Nb6 cluster adsorbed on the bare (100) surface of distorted cubic TaN, lowest heaped or upright form by PBEsol (remark: a soft, vacancy-free slab, unlike the real crystal) → minimum Nb–Nb distance within the cluster 2.47 Å, minimum distance to surface N atoms 2.02 Å, Bader charge transfer from the cluster to the support (positive when the cluster loses electrons) 1.53 e, net spin magnetisation of the cluster by Hirshfeld partitioning 0.0 μB, cluster–substrate binding energy excluding the relaxation of the detached cluster (positive = bound) 19.30 eV
a 3-atom Nb cluster on Si(111), with one CH3 on each top Si atom, lowest flat-lying form by r2SCAN+rVV10 → minimum Nb–Nb distance within the cluster 2.35 Å, minimum distance to surface H atoms 2.17 Å, Bader charge transfer from the cluster to the support (positive when the cluster loses electrons) 0.40 e, net spin magnetisation of the cluster by Hirshfeld partitioning 0.9 μB, cluster–substrate binding energy excluding the relaxation of the detached cluster (positive = bound) 1.14 eV